Cl-covered Si(110), reaction H(g) + Cl* → HCl(g) (abstraction by a radical) at a surface Si atom, 1.25 nm² cell; transition-state theory on RPBE//r2SCAN+rVV10 (remark: r2SCAN+rVV10 missed its lab check on barriers; includes the strain of a crowded layer); log10 of the reaction rate per free site in s⁻¹ from the gas at 1 Torr and 400 °C: 4.0; log10 of the reaction rate per free site in s⁻¹ from the gas at 1 Torr and 600 °C: 4.5; log10 of the reaction rate per free site in s⁻¹ from the gas at 1 Torr and 800 °C: 4.8; log10 of the reaction rate per free site in s⁻¹ from the gas at 1 Torr and 1000 °C: 5.0